First-principles data

Within LDA, a Sb atom occupying a Ta lattice site (next to 3 S and 3 Se) in trigonal ordered TaMoS2.5Se1.5 in P3m1, No. 156 (1/6 substitution) is found to have a N(E) within ~0.4 eV of EF of 0.334 states/eV per atom.

Within AM05, a neutral K vacancy in monoclinic KC2N2I in C2/m, No. 12 (24-atom host supercell) (remark: doubtful: the moment doesn't fit the electron count, so bands are partly filled on this k-mesh) is found to have a total spin moment ms of the cell of 0.814 μB and a highest spin magnetic moment among all atomic sites of 0.133 μB.

A neutral Fe-on-Ni antisite (site 4 of 4) in monoclinic Fe4Co5Ni7 in P2/m, No. 10 (32-atom simulation cell, with respect to the elemental phases) was studied in r2SCAN, where its energy of formation equals 0.32 eV.

A neutral Zr vacancy in hexagonal Zr3PdAu2Zn3 in P-62m, No. 189 (27-atom host supercell) was studied in PBEsol, where its average displacement of first-nearest-neighbor atoms away from the defect site equals -0.043 Å and its max. displacement of host atoms equals 0.081 Å.

Within HSE06, monoclinic La4AgZn2Al in C2/m, No. 12 is found to have a N(E) within ~0.4 eV of EF of 0.763 states/eV per atom.

Bi substituting for Cu in CuAu-ordered CuInS2 in P-4m2 (1 in 8) was studied in r2SCAN, where its lattice parameter along the a axis equals 3.987 Å, its c-axis lattice parameter equals 5.569 Å, its ⟨dNN⟩ (dopant site, 4-fold coordination) equals 2.806 Å and its relative change in volume per atom equals 4.260 %.

Within HSE06, tetragonal ordered Ba0.5Sr0.25Ca0.25(110) surface in P4mm, No. 99 (thickness t = 6.8 Å) (remark: doubtful: it includes the strain energy of another functional's geometry) is found to have a surface energy of 0.34 J/m2.

Within r2SCAN+SOC, orthorhombic Hf2Ti2Al3 in Cmmm, No. 65 is found to have a N(E) within ~0.4 eV of EF of 0.547 states/eV per atom.

Within LDA, orthorhombic Sc3Se2S(100) surface in Immm, No. 71 (thickness t = 9.4 Å) (remark: doubtful: it includes the strain energy of another functional's geometry) is found to have a surface energy of 1.14 J/m2.

Within r2SCAN, the (110) surface of Hf3Zr2C5 in I4/mmm (4.6 Å film) is found to have a surface energy of 1.87 J/m2.

Within r2SCAN, a neutral Rh vacancy in orthorhombic NbRhSi in Pnma, No. 62 (24-atom host supercell) is found to have an average displacement of first-nearest-neighbor atoms away from the defect site of -0.103 Å and a max. displacement of host atoms of 0.132 Å.

Within PBEsol, an As atom occupying a Te lattice site (next to 4 Hg) in tetragonal ordered Hg0.5Zn0.5S0.5Te0.5 in P-4m2, No. 115 (1/8 substitution) (remark: doubtful) is found to have a total spin moment ms of the cell of 0.261 μB and a highest spin magnetic moment among all atomic sites of 0.060 μB.

Within optB88-vdW, a Pb atom occupying an In lattice site in cubic La7In in Fm-3m, No. 225 (1/4 substitution) (remark: doubtful: it includes the strain energy of another functional's geometry) is found to have a ΔE_sub of -0.16 eV.

tetragonal SrH4N2(110) surface in I41/amd, No. 141 (thickness t = 9.6 Å) was studied in rSCAN (remark: doubtful: it includes the strain energy of another functional's geometry), where its surface energy equals 0.37 J/m2.

tetragonal Ru4Ni3PtAl8 in I4/mmm, No. 139 was studied in SevenNet-l3i5 (machine-learned potential), where its enthalpy of formation equals -0.79 eV/atom.

Within r2SCAN, an As atom occupying a Si lattice site (5-fold site) in orthorhombic ordered CaZn2Ge0.5Si1.5 in C222, No. 21 (1/9 substitution) is found to have a N(E) within ~0.4 eV of EF of 0.151 states/eV per atom.

An As atom occupying a Si lattice site in stannite Cu2ZnSiTe4 in I-42m, No. 121 (1/4 substitution) was studied in PET-OMat-S (machine-learned potential), where its ΔE_sub equals 0.63 eV.

A (11-20) film of HgGeS (about 9 Å thick) was studied in SOGGA, where its VBM depth below vacuum equals 4.80 eV.

Within r2SCAN, orthorhombic FrNa2P(100) surface in Pmmn, No. 59 (thickness t = 7.4 Å) is found to have a VBM depth below vacuum of 2.64 eV.

Within r2SCAN, tetragonal Ir3Ge in I4/mcm, No. 140 is found to have a N(E) within ~0.4 eV of EF of 0.576 states/eV per atom.

rhombohedral PtPd3Al3Si in R3, No. 146 was studied in HSE06, where its N(E) within ~0.4 eV of EF equals 0.205 states/eV per atom.

Within PBEsol, the (100) surface of V10Mo in C2/m (15.9 Å film) is found to have a vacuum work function of 3.73 eV.

tetragonal Ti2NbSn in P42/mmc, No. 131 was studied in LDA, where its N(E) within ~0.4 eV of EF equals 1.418 states/eV per atom.

The (001) surface of LiUN2 in I41/amd (11.0 Å film) was studied in PBEsol+SOC (remark: doubtful), where its vacuum work function equals 1.94 eV.

Within rMS-RPBEl, tetragonal Mg4ScRh5(110) surface in P4/mmm, No. 123 (thickness t = 6.6 Å) is found to have a vacuum work function of 4.17 eV.

Within r2SCAN, a Pt atom occupying a Ru lattice site in monoclinic LaRuSi2 in P21/m, No. 11 (1/8 substitution) is found to have a ΔE_sub of -0.59 eV.

rhombohedral CaLaPTe(11-20) surface in R3m, No. 160 (thickness t = 6.5 Å) was studied in PBEsol, where its surface energy equals 1.01 J/m2.

Within PBEsol, a neutral Rh vacancy in tetragonal MgRh2PtB in P4/mmm, No. 123 (30-atom simulation cell, with respect to the elemental phases) is found to have an energy of formation of 1.06 eV.

Within vdW-DF3-opt2, tetragonal ScZr2Ni2(101) surface in P4/mbm, No. 127 (thickness t = 10.4 Å) is found to have a N(E) within ~0.2 eV of EF of 1.103 states/eV per atom.

Within PBEsol, rhombohedral Sr6AgPt in R-3, No. 148 is found to have an average volume per atom of 42.9 Å³ per atom.

A (110) film of Cu4Al (≈12-Å-thick layer, film plane {210} in the underlying cubic frame, outermost Cu exchanged for Ni) was studied in PBEsol, where its vacuum work function equals 4.54 eV.

Within HSE06, a N atom occupying a C lattice site (site 2 of 3) in trigonal GeSi5C5Sn in P3, No. 143 (1/30 substitution) (remark: doubtful: it includes the strain energy of another functional's geometry) is found to have a ΔE_sub of 0.77 eV.